First-principles data

## VFe14Ge [Pm-3m, #221]
r2SCAN meta-GGA results
shear modulus: 76 GPa
Young's modulus: 198 GPa

## Y6Ag5Tl [Cmmm, #65]
r2SCAN meta-GGA results
shear modulus: 30 GPa
Young's modulus: 79 GPa

## In2SnTe [Cmcm, #63]
r²SCAN+rVV10 results
shear modulus: 15 GPa
Young's modulus: 40 GPa

## α-Mn2O3 [Pbca, #61]
r²SCAN+U results
shear modulus: 53 GPa
Young's modulus: 143 GPa